Calculated properties

Crystal; Space group; Case; Theory; Remark; Result
Co3 Si1; Fm-3m; -; MACE-MPA-0 (machine-learned potential); -; volume per atom 11 A^3/atom
Pb1 Sb4 Sn2 Zn1; I-4; at 4.5 GPa; DFT (PBEsol); without LO-TO splitting; ω_max(Γ) 208 cm-1